First-principles data

Compound, Case, Theory, Remark, Binding energy of the reactant to the surface (negative if bound) [eV]
α-cristobalite SiO2(101) with 4.9 single silanols per nm², "reaction Sn-O-H* + SiH(NMe2)3 → Sn-O-SiH(NMe2)2* + HNMe2 (next cycle's ligand exchange; following O-H* + SnCl4 → O-SnCl3* + HCl and then O-SnCl3* + H2O → O-SnCl2(OH)* + HCl and then O-SnCl2(OH)* + H2O → O-SnCl(OH)2* + HCl and then O-SnCl(OH)2* + H2O → O-Sn(OH)3* + HCl; the grafted Sn is bonded to one O and one OH of the surface), 1.63 nm² cell", HSE06-D3(BJ)//r2SCAN+rVV10 with a ωB97M-V cluster correction, not checked against measurements; includes a rearrangement of the surface; the starting surface has a lower form, -1.12